[DFT (r2SCAN)] AgMnSeF₂ (P4/mmm): magnetisation μ_0M = 0.62 T, spin polarization ratio at the Fermi level = 55 %
[r²SCAN+U] Rb3Cu2CoCl9 (P-3m1): magnetisation μ_0M = 0.033 T, spin polarization ratio at the Fermi level = 100 %
[DFT (r2SCAN)] LiNpF₆ (Fm3̄m): magnetisation μ_0M = 0.17 T
[DFT (r2SCAN)] Ba₂SrPd₉ (R3̄m): magnetisation μ_0M = 0.033 T, spin polarization ratio at the Fermi level = -18 %
[r²SCAN+U] Na₂InUBr₈ (P2/m): magnetisation μ_0M = 0.089 T
[r²SCAN+U] LiTl2UCl6 (P21/c): magnetisation μ_0M = 0.12 T
[DFT (r2SCAN)] scheelite-type EuWO₄: magnetisation μ_0M = 0.96 T
[DFT (r2SCAN)] La₂IrPt₃As₄ (P4̄m2): magnetisation μ_0M = 0.025 T, spin polarization ratio at the Fermi level = -6 %
[r²SCAN+U+rVV10] AgCu₂Br₆ (C2/c): magnetisation μ_0M = 0.049 T, spin polarization ratio at the Fermi level = -90 %
[DFT (r2SCAN)] La₁₂MgCo₆ (Im3̄): magnetisation μ_0M = 0.016 T, spin polarization ratio at the Fermi level = -1 %
[r²SCAN+U] Li4BaCu3F12 (Im-3): magnetisation μ_0M = 0.16 T
[DFT (r2SCAN)] LaWFe₁₁ (Imm2): magnetisation μ_0M = 1.71 T, spin polarization ratio at the Fermi level = -6 %
[DFT (r2SCAN)] Ni₄FeS₄ (I4̄2m): magnetisation μ_0M = 0.008 T, spin polarization ratio at the Fermi level = 68 %
[DFT (r2SCAN)] Sc₂TaMn₅B₂ (P4/mbm): magnetisation μ_0M = 0.86 T, spin polarization ratio at the Fermi level = -29 %
[r²SCAN+U] Na₂Co₅Mo₄O₁₆Cl₄ (P1̄): magnetisation μ_0M = 0.22 T
[DFT (r2SCAN)] MnRh₄Ir (Cmmm): magnetisation μ_0M = 0.28 T, spin polarization ratio at the Fermi level = 31 %
[r²SCAN+U] Tl₃UCl₆ (P2₁/c): magnetisation μ_0M = 0.10 T
[DFT (r2SCAN)] Mn₂IrPt₅ (Pbam): magnetisation μ_0M = 0.84 T, spin polarization ratio at the Fermi level = 22 %
[DFT (r2SCAN)] Fe₄PdPt (F4̄3m): magnetisation μ_0M = 1.79 T, spin polarization ratio at the Fermi level = -51 %
[DFT (r2SCAN)] Sc₂NiSi₂ (C2/m): magnetisation μ_0M = 0.093 T, spin polarization ratio at the Fermi level = 28 %
[DFT (r2SCAN)] Sr3Np2PuN6 (C2/m): magnetisation μ_0M = 0.59 T, spin polarization ratio at the Fermi level = 100 %
[r²SCAN+rVV10] K₃TlU₂Se₆ (C2/m): magnetisation μ_0M = 0.13 T
[r²SCAN+U] Tl₂Co₃ScF₁₂ (C2/m): magnetisation μ_0M = 0.13 T, spin polarization ratio at the Fermi level = 11 %
[DFT (r2SCAN)] FeRuRhSn (F-43m): magnetisation μ_0M = 0.92 T, spin polarization ratio at the Fermi level = -30 %